Computed values

zincblende AlSb | GGA-PBE | modulus of rigidity (Hill average): 28.93 GPa | Young's modulus (Voigt–Reuss–Hill average): 72.58 GPa | single-crystal elastic constant C11: 76.68 GPa | single-crystal elastic constant C12: 35.61 GPa | single-crystal elastic constant C44: 36.39 GPa; vs expt.: shear modulus = 33 GPa (polycrystal, 298 K), Young's modulus = 79.4 GPa (zincblende, isotropic polycrystal average), C11 = 87.7 GPa (cubic), C12 = 44.27 GPa (single crystal, 300 K), C44 = 41.55 GPa (sphalerite, 300 K, ultrasonic wave propagation)
cubic perovskite KPbBr3 | MACE-MPA-0 (machine-learned potential) | modulus of rigidity (Hill average): 6.76 GPa | Young's modulus (Voigt–Reuss–Hill average): 18.20 GPa | single-crystal elastic constant C11: 42.82 GPa | single-crystal elastic constant C12: 8.22 GPa | single-crystal elastic constant C44: 3.16 GPa | ν_VRH: 0.346
tetragonal BSbO4 in I-4, tetragonal | GGA-PBEsol | modulus of rigidity (Hill average): 20.63 GPa | Young's modulus (Voigt–Reuss–Hill average): 51.70 GPa | single-crystal elastic constant C11: 78.45 GPa | single-crystal elastic constant C12: -2.05 GPa | single-crystal elastic constant C13: 28.24 GPa
hexagonal-diamond Ge in P63/mmc | GFN1-xTB (tight binding) | modulus of rigidity (Hill average): 28.65 GPa | Young's modulus (Voigt–Reuss–Hill average): 75.60 GPa | single-crystal elastic constant C11: 109.9 GPa | single-crystal elastic constant C12: 60.94 GPa | single-crystal elastic constant C13: 39.70 GPa | single-crystal elastic constant C33: 127.8 GPa; vs expt.: Ge (Fd-3m): shear modulus = 56.4 GPa (isotropic-solid value); Ge (diamond, Fd-3m): Young's modulus = 137.1 GPa (single crystal, in the (111) plane)
Mg3O2Te in P-3m1 | SevenNet-0 (machine-learned potential) (remark: doubtful: it relaxed to a cell whose proportions differ from the given one's by over 8%) | modulus of rigidity (Hill average): 22.49 GPa | Young's modulus (Voigt–Reuss–Hill average): 62.31 GPa | single-crystal elastic constant C11: 137.6 GPa | single-crystal elastic constant C12: 90.38 GPa | single-crystal elastic constant C13: 75.29 GPa | single-crystal elastic constant C33: 91.87 GPa
Al3PAsSb in Cm | PET-OMat-S (machine-learned potential) | modulus of rigidity (Hill average): 37.13 GPa | Young's modulus (Voigt–Reuss–Hill average): 93.38 GPa | ν_VRH: 0.258 | Vickers hardness (empirical model): 5.606 GPa | polycrystalline longitudinal sound velocity: 5.719 km/s | isotropic aggregate VS: 3.268 km/s
BaPbZr2O6 in Pmm2 | MACE-MPA-0 (machine-learned potential) | modulus of rigidity (Hill average): 64.75 GPa | Young's modulus (Voigt–Reuss–Hill average): 167.9 GPa | ν_VRH: 0.296 | polycrystalline longitudinal sound velocity: 5.759 km/s | isotropic aggregate VS: 3.099 km/s | ΘD (elastic): 414.5 K
rhombohedral ordered PbS0.5Se0.5 in R-3m, rhombohedral | GGA-PBE | modulus of rigidity (Hill average): 28.49 GPa | Young's modulus (Voigt–Reuss–Hill average): 71.73 GPa | single-crystal elastic constant C11: 85.47 GPa | single-crystal elastic constant C12: 26.34 GPa | single-crystal elastic constant C13: 37.20 GPa